Calculated properties

bare W(110) against amorphous HfO₂ having 6.7 F·nm⁻², initial uptake of tetrakis(dimethylamido)hafnium with no inhibitor, under 10 Pa of precursor; transition-state theory on rev-vdW-DF2//r2SCAN+rVV10 (no better than guessing on published processes) (remark: this method missed its lab check on sticking probabilities; first steps on ideal surfaces, not a film's selectivity; one patch of a glass that a learned potential made; the slab has a lower form; this approach missed its lab check on selectivity; uptake on W(110) may be too high; uptake on fluorinated HfO2 may be too high); log10 of the uptake rate on W(110) over that on fluorinated HfO2 (150 °C): 0.0; log10 of the uptake rate on W(110) over that on fluorinated HfO2 (250 °C): 0.2